| compound | symmetry | system | functional | result |
|---|---|---|---|---|
| M'-type YTaO₄ | - | +2% (100) biaxial strain | r2SCAN | energy relative to the unstrained structure 8.110 meV atom⁻¹; avg. in-plane stress (+ = tension) 5.092 GPa |
| InGa₃P₃As | R3m | -1.5% biaxial (0001) strain at constant perpendicular cell length | PBEsol | energy relative to the unstrained structure 5.782 meV atom⁻¹; avg. in-plane stress (+ = tension) -2.905 GPa |
| SrCu₂O₂ | I4₁/amd | +1% (001) biaxial strain | PET-OMAD-S (machine-learned potential) | energy relative to the unstrained structure 0.730 meV atom⁻¹; avg. in-plane stress (+ = tension) 0.810 GPa |
| HfZrS₄ | P2/m | under uniaxial strain of -3% in the [010] direction | r2SCAN+D3(BJ) | energy relative to the unstrained structure 9.492 meV atom⁻¹; σ (uniaxial, tension positive) -4.540 GPa |
| In₂Ga₄PAs₅ | Pmm2 | -3.6% [001] uniaxial strain, lateral dimensions fixed | PBEsol | energy relative to the unstrained structure 10.07 meV atom⁻¹; σ (uniaxial, tension positive) -3.794 GPa |
| Cu₂InGaTe₄ | I4̄2m | +0.5% (001) biaxial strain | PBEsol | energy relative to the unstrained structure 0.262 meV atom⁻¹; avg. in-plane stress (+ = tension) 0.300 GPa |
| AgAlS₂ | P3m1 | +3% (0001) biaxial strain | WC | energy relative to the unstrained structure 14.36 meV atom⁻¹; avg. in-plane stress (+ = tension) 4.052 GPa |
| Mg₂SiO₄ | Fd3̄m | under uniaxial strain of -3% in the [111] direction | r2SCAN | energy relative to the unstrained structure 9.364 meV atom⁻¹; σ (uniaxial, tension positive) -10.33 GPa |